Computed values

HfTiMo₂Si₄ in C2/m / r²SCAN+D3(BJ)-ATM / near-Fermi-level density of states (DOS, window half-width ≈ 0.4 eV): 0.325 states/eV per atom
Pt₆Li₆Zn₂SnGe in Fmm2 / r2SCAN / near-Fermi-level density of states (DOS, window half-width ≈ 0.4 eV): 0.364 states/eV per atom
IrPtNiAl3 in P4mm / PBEsol / near-Fermi-level density of states (DOS, window half-width ≈ 0.4 eV): 0.333 states/eV per atom
ZrTi2N3 in I4/mmm, neutral N vacancy (next to 2 Ti and 4 Zr), 30-atom cell / PBE / near-Fermi-level density of states (DOS, window half-width ≈ 0.4 eV): 0.428 states/eV per atom